Simulation summary

1. AsSbSeTe2, sheet: DFT-r2SCAN ionization potential 5.06 eV
2. ordered Hf0.5Zr0.5SSe, two-dimensional crystal, +2% biaxial strain in its plane: WC ionization potential 6.15 eV
3. OSn, two-dimensional crystal, +2.25% uniaxial strain in its plane, at right angles to a shortest lattice vector: DFT-PBE ionization potential 5.32 eV
4. PtS2, two-dimensional crystal: DFT-HSE06 ionization potential 7.06 eV
5. MoSTe, two-dimensional crystal: DFT-PBEsol (remark: doubtful) ionization potential 4.49 eV
6. ZrS2, sheet, -0.75% uniaxial strain along a shortest lattice vector: WC ionization potential 6.33 eV
7. WMo2S4TeSe, sheet, -1.5% biaxial strain in its plane: PBE0@PBE (remark: doubtful) ionization potential 5.71 eV
8. Sb2Se2SnTe2, two-dimensional crystal, +3.2% uniaxial strain along a shortest lattice vector, other dimensions held: DFT-r2SCAN (remark: doubtful) ionization potential 4.72 eV
9. Ge3O9Sb2, two-dimensional crystal, +1.5% uniaxial strain in its plane, at right angles to a shortest lattice vector: DFT-r2SCAN ionization potential 6.70 eV
10. PtSSe3Zr, two-dimensional crystal, -1.5% biaxial strain in its plane: HSE06@PBE (remark: doubtful) ionization potential 5.65 eV
11. SnTe, sheet, -1.5% uniaxial strain in its plane, at right angles to a shortest lattice vector: RPBE (remark: doubtful: the k-points may have missed a band edge, or a crossing of bands) ionization potential 3.69 eV
12. Bi2Sb4Se3Te6, sheet, +2% biaxial strain in its plane: DFT-HSE06 ionization potential 5.56 eV